We ran HSE on interstitial Fe in ZrO2 (P42/nmc) (remark: a lower state may be missing; less sure for a partly filled d or f shell; the host's gap may be too narrow; this method missed its lab check) and found that its (+/0) CTL above the VBM is 5.25 eV and its (+/0) CTL below the CBM is 0.49 eV.
We ran ωB97X-D3(BJ) on the gas-phase abstraction MoHCp(CO)3 + OH → MoCp(CO)3 + H2O and found that its first product's Hirshfeld charge on molybdenum is 0.32 e, its new O–H bond length in the second product is 0.96 Å, its Mayer bond order of the new O-H bond in the second product is 1.00 and its O Hirshfeld charge (product 2) is -0.33 e.
We ran r²SCAN+rVV10 on an unsupported (001) nanosheet comprising 6 cationic layers of orthorhombic Pca21-Hf0.5Zr0.5O2 (polar c axis, alternating Hf and Zr planes, 4 H2O adsorbed on each surface per 26 Å² cell, surfaces labeled by the as-cut polarization) (remark: not checked against measurements; the film left that phase as it relaxed, and what it became depends on the search) and found that its average bond length of 3-fold coordinated O at the positive polar surface is 2.08 Å, its mean Bader charge of 3-coordinate oxygen at the positively polarised face is -1.30 e, its mean length of the bonds from OH to its 2 coordinating metal ions at the positive polar termination is 2.18 Å, its average Bader charge qB of OH bridging 2 cations on the positively polarised face is -0.69 e and its mean Bader charge of H2O bound to no cations (at the polarization's positive face) is -0.01 e.
When an In atom (bonded to 6 O; 3.91 Å from the defect) at an O vacancy holding one H (charge -1; as H on metal; the missing O was bonded to 2 In, 1 Ga and 1 Zn; nearest metals Ga at 2.0 Å, In at 2.2 Å, In at 2.2 Å, Zn at 2.3 Å and In at 3.4 Å) in amorphous multicomponent oxide with In, Ga and Zn cations in a mole ratio of 5:1:3 is calculated with r²SCAN (remark: not checked against measurements; a learned potential made the glass; it may ionize in a larger cell; metals trap two of the electrons, and in HSE06 such forms are almost never as stable as charge +1; without the cell's charged background, about 0.2 eV higher per unit of positive charge; with the core hole its sign may differ), the initial-state In 1s core-level shift (CLS) from the mean In binding energy in the defect-free film is -0.15 eV and the initial-state indium 1s core-electron binding energy minus that of the same atom without the defect is -0.02 eV.
We ran r²SCAN+rVV10//rev-vdW-DF2 on the elementary step CH3NCH2* → CH2NCH2* + H* at the N/Ti-terminated (100) surface of TiN (remark: the same calculation in rev-vdW-DF2 missed its lab check) and found that its activation barrier relative to the adsorbed reactant is 0.76 eV and its transition-state energy relative to the gas-phase reactant is -0.40 eV.
When the reactant complex of the gas-phase reaction Zr(N(CH3)2)4 + HOSiH2OSiH2OH → Zr(OSiH2OSiH2OH)(N(CH3)2)3 + HN(CH3)2 (singlet; second reactant: a molecular model of a pair of neighbouring silanols; surface modeled: silica) is calculated with ωB97X-D3(BJ), the Zr–N distance (bond broken in the reaction) is 2.09 Å, the Zr-N Mayer bond order (bond broken by the reaction) is 0.76, the H–O distance (bond broken in the reaction) is 0.99 Å, the H-O Mayer bond order (bond broken by the reaction) is 0.88, the Zr-O bond distance (bond that forms during the reaction) is 3.76 Å and the Mayer bond order (MBO) of the Zr–O bond created during the reaction is 0.00.
We ran r²SCAN+rVV10 on a C atom (in C9H23HfN3; bonded to 3 H and N; C-N 1.46 Å) of the adsorbed product of the step O-Hf(NEtMe)3* + H → O-Hf(NEtMe)2(NMeCHMe)* + H2 (earlier: Hf(NEtMe)4 binds at O-H and loses NEtMe as HNEtMe) on α-cristobalite SiO2(101) with 4.9 single silanols per nm² (coverage 0.61 per nm²) (remark: the product may have lower forms) and found that its interatomic distance between bonded C and H atoms is 1.10 Å and its height above the topmost non-hydrogen atom of the adsorbate-free surface is 3.3 Å.
We ran harmonic transition-state theory on r²SCAN+rVV10//rev-vdW-DF2 on the reaction HCN* → CN* + H* on Hf/N-terminated HfN(100) (remark: the same calculation in rev-vdW-DF2 missed its lab check on barriers) and found that its log10 of the reactive uptake coefficient per gas-surface collision at T = 300 °C is 0.0.
We ran r²SCAN+rVV10 on a single adatom of Rh on a one-layer-thick WS2 sheet (not reacted with the substrate) (remark: this method missed its lab check) and found that its adsorption energy relative to the isolated gas-phase atom (positive = exothermic) is 2.67 eV.
When loss of one H atom from adsorbed SiHN(CH3)2 to the surface, forming SiN(CH3)2* and H*, on Si-terminated Mo5Si3(110) is calculated with rev-vdW-DF2 (remark: not checked against measurements), the reaction energy with each species adsorbed separately is -0.37 eV.
When oxygen vacancy in low-density amorphous InGaZnO4 (5.53 g/cm³) (realization no. 1 of the 168-atom cell) is calculated with HSE06 + transition-state theory with r²SCAN prefactors (remark: a learned potential made the glass; not checked against measurements), the log₁₀(D / cm² s⁻¹) at 100 °C for EF = E_CBM, including trapping at q = 0 is -21.0, the log₁₀(D / cm² s⁻¹) at 200 °C for EF = E_CBM, including trapping at q = 0 is -16.9, the log₁₀(D / cm² s⁻¹) at 300 °C for EF = E_CBM, including trapping at q = 0 is -14.2 and the log₁₀(D / cm² s⁻¹) at 400 °C for EF = E_CBM, including trapping at q = 0 is -12.4.
When FeSi-type PtAl is calculated with GGA-PBEsol (remark: not checked against measurements), the ρ₀λ figure of merit in the constant-mean-free-path approximation is 36.9 ×10⁻¹⁶ Ω m².